First-principles data

crystal & space group & theory & partial DOS of Cu 3d states at E_F per eV and Cu atom & partial DOS of Sb 5s states at E_F per eV and Sb atom & partial DOS of Sb 5p states at E_F per eV and Sb atom & partial DOS of Te 5s states at E_F per eV and Te atom & partial DOS of Te 5p states at E_F per eV and Te atom \\
\hline
NaCuSbTe3 & P21/m & r2SCAN+rVV10 & 0.27 & 0.22 & 0.045 & 0.005 & 0.58 \\